Simulation summary

Formula  Space group  Case  Theory  Remark  Principal ¹⁴N hyperfine value (smallest in size) [MHz]  Principal ¹⁴N hyperfine value (middle in size) [MHz]  Principal ¹⁴N hyperfine value (largest in size) [MHz]  Core-polarization part of the isotropic ¹⁴N hyperfine coupling [MHz]
h-BN  -  Be_B–Al_B complex, at the measured lattice, charge +1, spin 1, about C1 symmetry, nucleus: N with 2 B at 1.42 to 1.44 Å and 1 Al at 1.78 Å, 2.83 Å from the atom with the most spin  hybrid DFT (HSE06)  -  -1.69  -2.02  14.0  -5.34
wurtzite AlN  P63mc  Mg on Al's site next to Mg on Al's site, charge -1, spin 1/2, about Cs symmetry, nucleus: N with 3 Al at 1.85 to 1.87 Å and 1 Mg at 2.06 Å, 3.12 Å from the atom with the most spin  hybrid DFT (HSE06)  -  0.76  0.78  13.5  -4.12
GaN  -  V_N–In_Ga complex, charge 0, spin 1/2, about Cs symmetry, nucleus: N with 4 Ga at 1.93 to 1.96 Å, 3.85 Å from the atom with the most spin, mean of 2 alike  hybrid DFT (HSE06)  -  11.1  11.2  14.0  -0.67
beta-Si3N4  -  Hg_Si, charge -3, spin 1/2, about Cs symmetry, nucleus: N with 3 Si at 1.74 to 1.75 Å, 3.33 Å from the atom with the most spin, mean of 2 alike  hybrid DFT (HSE06)  this charge is never the stable one  2.56  2.60  5.42  -0.77